First-principles data

clean copper (111) surface, reaction [C4H10N]* + HfCp(NMe2)3 → NMe2* + [C4H10N]Hf(C5H5)(NMe2)2 (HfCp(NMe2)3 = (cyclopentadienyl)tris(dimethylamido)hafnium) at a full inhibitor layer of butylamine (bound by BuNH2 → C4H10N* + ½ H2; 6.1 per nm²), lateral cell area: 1.48 nm² by rev-vdW-DF2//r2SCAN+rVV10 (remark: not checked against measurements; a surface atom is drawn up, over an unknown barrier; an inhibitor lifts off the surface, over an unknown barrier; from a constrained structure, not a true saddle) → apparent activation energy relative to the separated reactants 2.40 eV, reaction barrier from the adsorbed state 2.82 eV